Formula, Space group, System, Theory, Remark, Threshold Xe ion energy for any lasting displacement damage [eV], Electron beam energy threshold for any lasting displacement damage [keV]
aluminium nitride, "P63mc, hexagonal", "recoiling N atom, wurtzite structure, bonded to 4 Al, 192-atom cell at 0 K, kicked about 3° off [000-1], 3° from pointing at a bonded neighbour, on a line that passes 0.1 Å from the Al atom 1.9 Å ahead", r2SCAN molecular dynamics, not checked against measurements; from the kinematics of one head-on collision with a free atom, 321, 485
elemental silicon, "Fd-3m, cubic", "recoiling Si atom, bonded to 4 Si, 144-atom cell at 0 K, kicked about 3° off [100], 52° from pointing at a bonded neighbour, on a line that passes 1.9 Å from the Si atom 1.4 Å ahead", r2SCAN molecular dynamics, "not checked against measurements; may be too low, as the damage wasn't relaxed; from the kinematics of one head-on collision with a free atom", 25.8, 165
trisilicon tetranitride, -, "recoiling Si atom, β-Si3N4 structure, bonded to 4 N, 182-atom cell at 0 K, kicked along [0.18 -0.36 0.18 -1], 49° from pointing at a bonded neighbour, on a line that passes 0.8 Å from the Si atom 4.1 Å ahead", r2SCAN molecular dynamics, not checked against measurements; from the kinematics of one head-on collision with a free atom, 111, 540
silicon(IV) oxide, -, "recoiling O atom, α-quartz structure, bonded to 2 Si, 180-atom cell at 0 K, kicked along [-0.78 1 -0.22 -0.16], 89° from pointing at a bonded neighbour, on a line that passes 0.8 Å from the O atom 3.5 Å ahead", r2SCAN molecular dynamics, this method missed its lab check in oxides; from the kinematics of one head-on collision with a free atom, 32.3, 84.2
carborundum, "P63mc, hexagonal", "recoiling C atom, 4H polytype, on one of the polytype's inequivalent sites, bonded to 4 Si, 192-atom cell at 0 K, kicked about 3° off [11-20], 36° from pointing at a bonded neighbour, on a line that passes 0.2 Å from the C atom 3.1 Å ahead", r2SCAN molecular dynamics, not checked against measurements; from the kinematics of one head-on collision with a free atom, 64.1, 98.4
Al2O3, -, "recoiling Al atom, corundum structure, bonded to 6 O, 190-atom cell at 0 K, kicked about 3° off the line of one of its bonds, away from that neighbour, 14° from pointing at a bonded neighbour, 61° from the c axis, on a line that passes 0.5 Å from the O atom 1.9 Å ahead", r2SCAN molecular dynamics, this method missed its lab check in oxides; from the kinematics of one head-on collision with a free atom, 50.2, 275
hafnium(IV) oxide, -, "recoiling O atom, monoclinic baddeleyite structure, axes a < b < c, β = 99°, bonded to 4 Hf, 192-atom cell at 0 K, kicked about 3° off the line of one of its bonds, towards that neighbour, 3° from pointing at a bonded neighbour, 53° from the c axis, on a line that passes 0.1 Å from the Hf atom 2.1 Å ahead", r2SCAN molecular dynamics, this method missed its lab check in oxides; the pseudopotentials are a few % off in the closest collision; from the kinematics of one head-on collision with a free atom, 88.3, 207
SiGe, "F-43m, cubic", "recoiling Ge atom, bonded to 4 Si, 144-atom cell at 0 K, kicked along [0.32 -0.48 1], 26° from pointing at a bonded neighbour, on a line that passes 1.1 Å from the Si atom 2.2 Å ahead", r2SCAN molecular dynamics, not checked against measurements; from the kinematics of one head-on collision with a free atom, 17.9, 392
GaAs, F-43m, "recoiling As atom, bonded to 4 Ga, 144-atom cell at 0 K, kicked along [-0.08 -1 -0.75], 33° from pointing at a bonded neighbour, on a line that passes 0.6 Å from the As atom 4.0 Å ahead", r2SCAN molecular dynamics, not checked against measurements; from the kinematics of one head-on collision with a free atom, 25.6, 532
Ge, Fd-3m, "recoiling Ge atom, bonded to 4 Ge, 144-atom cell at 0 K, kicked along [-1 -0.32 -0.49], 54° from pointing at a bonded neighbour, on a line that passes 0.6 Å from the Ge atom 4.7 Å ahead", r2SCAN molecular dynamics, not checked against measurements; from the kinematics of one head-on collision with a free atom, 14.9, 340